When Y2C electride (space group R-3m) (+1.5% shear strain between [11-20] and [1-100]) is calculated with HISS (remark: without LO-TO splitting), the highest-frequency Γ mode without LO–TO splitting is 416 cm-1.